[HSE06] O vacancy near the interface of nitrided SiO2 on 4H-SiC(11-20), 0.6 Å into the amorphous SiO2 from interface 1, at a site bonded to 2 Si (remark: one site in one model; one charge is only metastable; this method missed its lab check): thermodynamic charge-state transition energy (0/-1) measured from the valence band top of 4H-SiC = 4.80 eV, (0/-1) level below EC of 4H-SiC = -1.66 eV, ε(0/-1) − E_VBM, a-SiO2 = 7.33 eV, (0/-1) charge transition level below the CBM of amorphous SiO2 = 0.14 eV